SG4 predicts that a neutral platinum self-interstitial in La$_6$IrCoPt$_2$ [R3, no. 146] (30-atom supercell, referenced to the pure elements) (remark: doubtful: it includes the strain energy of another functional's geometry) has a formation energy of -1.8 eV.

r2SCAN+SOC predicts that a neutral missing aluminum atom (site 1 of 3) in Ca$_2$PdZn$_3$Al$_4$ [P$\bar{4}$m2, no. 115] (30-atom supercell, referenced to the pure elements) (remark: doubtful: it includes the strain energy of another functional's geometry) has a formation energy of 1.8 eV.

PBEsol predicts that a neutral missing silicon atom (site 1 of 2) in Fe$_2$AlSi [Pm$\bar{3}$m, no. 221] (32-atom supercell, referenced to the pure elements) has a formation energy of 3.2 eV.

SG4 predicts that a neutral Cu interstitial in Cu2Te [C2/m] (24-atom cell, Cu-rich) (remark: doubtful: it includes the strain energy of another functional's geometry) has a formation energy of 0.4 eV.

r2SCAN gives a neutral missing lead atom in UPb$_2$TeO$_8$ [P2$_1$/c, no. 14] (24-atom supercell, referenced to the pure elements) a formation energy of 5.4 eV.

r2SCAN+rVV10 gives neutral tin on the platinum site (8-fold site) in Pt$_2$Ni$_3$Sn$_4$ [P3m1, no. 156] (36-atom supercell, referenced to the pure elements) a formation energy of 1.9 eV.

PBEsol+D3(BJ) gives a neutral missing lithium atom (8-fold site) in Li$_9$NS$_3$ [Pm$\bar{3}$m, no. 221] (52-atom supercell, referenced to the pure elements) a formation energy of 2.2 eV.

SOGGA gives a neutral hydrogen self-interstitial in Cs$_4$HBr$_3$ [Cmmm, no. 65] (32-atom supercell, referenced to the pure elements) (remark: doubtful: it includes the strain energy of another functional's geometry) a formation energy of 0.5 eV.

SevenNet-l3i5 (machine-learned potential) gives a neutral missing lead atom (site 2 of 4) in ordered PbSnS$_{1.75}$Se$_{0.25}$ [Pm, no. 6] (32-atom supercell, referenced to the pure elements) a formation energy of 0.8 eV.

MACE-MPA-0 (machine-learned potential) gives neutral ruthenium on the molybdenum site (next to 2 C and 1 N) in Mo$_2$Ru$_2$CN [Pm, no. 6] (36-atom supercell, referenced to the pure elements) a formation energy of 0.6 eV.

PET-OMAD-S (machine-learned potential) predicts that a neutral missing selenium atom (site 3 of 3) in ordered Cd$_{0.5}$Hg$_{0.5}$S$_{0.25}$Se$_{0.75}$ [Pm, no. 6] (32-atom supercell, referenced to the pure elements) has a formation energy of 1.8 eV.

r2SCAN predicts that neutral germanium on the silicon site (site 1 of 3) in ordered Sn$_{0.4375}$Ge$_{0.375}$Si$_{0.1875}$ [Pm, no. 6] (32-atom supercell, referenced to the pure elements) has a formation energy of -0.1 eV.

BLYP gives a neutral missing magnesium atom (next to 1 Cu, 2 Ir, 5 La and 4 Mg) in Mg$_4$La$_2$IrCu [Amm2, no. 38] (24-atom supercell, referenced to the pure elements) (remark: doubtful: it includes the strain energy of another functional's geometry) a formation energy of 1.5 eV.

r2SCAN predicts that a neutral missing niobium atom (site 3 of 3) in Nb$_3$CN$_2$ [P$\bar{6}$m2, no. 187] (48-atom supercell, referenced to the pure elements) has a formation energy of 4.1 eV.

PET-OMAD-S (machine-learned potential) predicts that a neutral Se vacancy in Pd3Se2 [R32] (45-atom cell, Pd-rich) has a formation energy of 1.9 eV.

optB88-vdW gives a neutral antimony self-interstitial in LiMnSb [P4/nmm, no. 129] (24-atom supercell, referenced to the pure elements) (remark: doubtful: it includes the strain energy of another functional's geometry) a formation energy of 0.9 eV.

LDA predicts that a neutral missing selenium atom (site 8 of 8) in ordered Zr$_{0.5}$Ti$_{0.5}$SnSe$_4$ [P3m1, no. 156] (48-atom supercell, referenced to the pure elements) (remark: doubtful: it includes the strain energy of another functional's geometry) has a formation energy of 3.3 eV.

SCAN+rVV10 gives a neutral missing sulfur atom (5-fold site) in Ca$_3$Y$_3$AgS$_8$ [R$\bar{3}$m, no. 166] (30-atom supercell, referenced to the pure elements) (remark: doubtful: it includes the strain energy of another functional's geometry) a formation energy of 3.6 eV.

HSE06 gives a neutral Ni-on-Nb antisite in Nb6NiAu [Pm-3] (32-atom cell, from the pure elements) (remark: doubtful: it includes the strain energy of another functional's geometry) a formation energy of 0.4 eV.

r2SCAN+SOC predicts that a neutral palladium self-interstitial in SrPd$_2$Bi [R$\bar{3}$m, no. 166] (32-atom supercell, referenced to the pure elements) (remark: doubtful: it includes the strain energy of another functional's geometry) has a formation energy of -0.2 eV.

HSE06 predicts that a neutral hydrogen interstitial in In$_5$Sn$_2$ [C2/m, no. 12] (supercell of 28 atoms, under indium-rich conditions) (remark: doubtful: it includes the strain energy of another functional's geometry) has a formation energy of 1.0 eV.

r2SCAN predicts that neutral cobalt on the platinum site in Ir$_2$CoPt [R3m, no. 160] (36-atom supercell, referenced to the pure elements) has a formation energy of -0.2 eV.

LDA gives neutral copper on the palladium site (next to 2 Cu, 3 In and 7 Pd) in Pd$_4$CuIn [C2/m, no. 12] (36-atom supercell, referenced to the pure elements) (remark: doubtful: it includes the strain energy of another functional's geometry) a formation energy of 0.4 eV.

LDA gives a neutral missing indium atom (site 3 of 8) in ordered InP$_{0.125}$As$_{0.75}$Sb$_{0.125}$ [Cm, no. 8] (32-atom supercell, referenced to the pure elements) (remark: doubtful: it includes the strain energy of another functional's geometry) a formation energy of 3.5 eV.